## a 6-layer stack of BN in Ab Ca Ab Bc Ca Ab stacking, sites lettered from the bottom, anions in capitals
DFT-LDA results
remark: not checked against measurements
valence band maximum relative to the vacuum above: -5.590 eV
conduction band minimum relative to the vacuum above: -1.807 eV

## parallel-aligned van der Waals bilayer of MoSi2N4 with an AbBcBbA bottom layer and a BcCaCcB top layer, at +2% biaxial strain, sites lettered from the bottom, anions in capitals
r²SCAN+rVV10 results
remark: not checked against measurements
valence band maximum relative to the vacuum above (at Γ): -5.123 eV
share of the valence band maximum on layer 1 from the bottom: 95 %
share of the valence band maximum on layer 2 from the bottom: 5 %
conduction band minimum relative to the vacuum above (at K): -3.830 eV
share of the conduction band minimum on layer 1 from the bottom: 0.00 %
share of the conduction band minimum on layer 2 from the bottom: 100 %

## stack of two α-In2Se3-type Ga2Te3 quintuple layers in the AbBcA BaCcB configuration with their tetrahedrally coordinated sides at the outer surfaces, sites lettered from the bottom, anions in capitals
rev-vdW-DF2 results
remark: not checked against measurements; rough, as the gap is nearly or fully closed; a layer's own planes slip at some shifts, so it may keep its form only by symmetry
valence band maximum relative to the vacuum above: -4.502 eV
conduction band minimum relative to the vacuum above: -4.539 eV

## 180°-rotated CaBr2 homobilayer of CdI2 type in the AbC AcB stacking, sites lettered from the bottom, anions in capitals
optB86b-vdW results
remark: not checked against measurements
valence band maximum relative to the vacuum above: -7.561 eV
conduction band minimum relative to the vacuum above: -2.850 eV

## bilayer with ZrS2 below and PtSSe above, AbC AcB stacking, PtSSe layered S-Pt-Se from the bottom, sites lettered from the bottom, anions in capitals, strained to a common lattice
HSE06 on r²SCAN+rVV10 geometries results
remark: not checked against measurements
valence band maximum relative to the vacuum above (at 0.24 of the way from Γ to K): -5.978 eV
share of the valence band maximum on layer 1 from the bottom: 20 %
share of the valence band maximum on layer 2 from the bottom: 80 %
conduction band minimum relative to the vacuum above (at M): -4.439 eV
share of the conduction band minimum on layer 1 from the bottom: 99 %
share of the conduction band minimum on layer 2 from the bottom: 1 %

## bilayer of GaSe-type Ga2SSe (Se-Ga-Ga-S from the bottom) on GaS in AbbA BaaB stacking, sites lettered from the bottom, anions in capitals, strained to a common lattice
r²SCAN+rVV10 results
remark: not checked against measurements
valence band maximum relative to the vacuum above (at 0.17 of the way from Γ to K): -6.230 eV
share of the valence band maximum on layer 1 from the bottom: 38 %
share of the valence band maximum on layer 2 from the bottom: 62 %
conduction band minimum relative to the vacuum above (at M): -4.017 eV
share of the conduction band minimum on layer 1 from the bottom: 86 %
share of the conduction band minimum on layer 2 from the bottom: 14 %

## bilayer of MoSiGeN4 (N-Ge-N-Mo-N-Si-N from the bottom) on MoSiGeN4 (N-Si-N-Mo-N-Ge-N from the bottom) in AbBcBbA CbBaBbC stacking, sites lettered from the bottom, anions in capitals
optB86b-vdW results
remark: not checked against measurements
valence band maximum relative to the vacuum above: -5.271 eV
conduction band minimum relative to the vacuum above: -4.014 eV

## a bilayer of SnSSe (S-Sn-Se from the bottom) on ZrS2 in AbC AcB stacking, sites lettered from the bottom, anions in capitals, strained to a common lattice
optB86b-vdW results
remark: not checked against measurements
valence band maximum relative to the vacuum above: -5.967 eV
conduction band minimum relative to the vacuum above: -5.195 eV

## bilayer of GaSe-type GaInS2 (S-Ga-In-S from the bottom) on GaSe-type GaInS2 (S-In-Ga-S from the bottom) in AbbA BaaB stacking, sites lettered from the bottom, anions in capitals
r²SCAN+rVV10 results
remark: not checked against measurements
valence band maximum relative to the vacuum above (at 0.14 of the way from Γ to K): -6.555 eV
share of the valence band maximum on layer 1 from the bottom: 50 %
share of the valence band maximum on layer 2 from the bottom: 50 %
conduction band minimum relative to the vacuum above (at Γ): -4.516 eV
share of the conduction band minimum on layer 1 from the bottom: 50 %
share of the conduction band minimum on layer 2 from the bottom: 50 %

## an α-In2Se3-type monolayer of AlInSe3 (Se-Al-Se-In-Se from the bottom), the polar form is the one with its fourfold metal below, in the reversed form with its fourfold metal above, on the polar form's lattice
PBEsol with spin-orbit coupling results
remark: not checked against measurements
valence band maximum relative to the vacuum above (at 0.33 of the way from Γ to M): -5.228 eV
conduction band minimum relative to the vacuum above (at Γ): -3.880 eV

## SnSSe (S-Sn-Se from the top) on PtSe2 in the AbC BcA stacking, sites lettered from the bottom, anions in capitals, strained to a common lattice
DFT-LDA results
remark: not checked against measurements
valence band maximum relative to the vacuum above: -5.892 eV
conduction band minimum relative to the vacuum above: -5.555 eV

## parallel bilayer CaI2 with AbC BcA stacking, sites lettered from the bottom, anions in capitals
DFT-LDA results
remark: not checked against measurements
valence band maximum relative to the vacuum above: -6.691 eV
conduction band minimum relative to the vacuum above: -3.331 eV